formula & space group & case & method & result & measured \\
\hline
TaTl3S4 & I-43m & Hg-on-Tl substitution (HgTl), 1 in every 12 substituted & DFT-HSE06 & calculated maximum bandgap in the neighbourhood of the Fermi energy 1.358 eV; calculated HOMO-LUMO gap 0.802 eV; net spin magnetization integrated over the cell 1 μB; maximum local spin moment 0.348 μB & undoped TaTl3S4 (I-43m): optical gap = 2.6 eV (optical transmittance edge) \\
Ga2CaSiN4 & I-42m & neutral vacancy on the Si sublattice (VSi), supercell size: 32 atoms & GW (G0W0 from r²SCAN) & calculated maximum bandgap in the neighbourhood of the Fermi energy 1.171 eV; calculated HOMO-LUMO gap 1.171 eV & - \\
RaPo & Fm-3m & Pb-on-Ra substitution (PbRa), 1 in every 16 substituted & DFT-HSE06 & calculated maximum bandgap in the neighbourhood of the Fermi energy 2.377 eV; calculated HOMO-LUMO gap 2.377 eV & - \\
SrSnO3 & Imma & S substituting for O (3-fold site), 2.78% S & HISS & calculated maximum bandgap in the neighbourhood of the Fermi energy 4.096 eV; calculated HOMO-LUMO gap 4.096 eV & undoped SrSnO3 (orthorhombic perovskite, Pnma): band gap = 4.27 eV (indirect) \\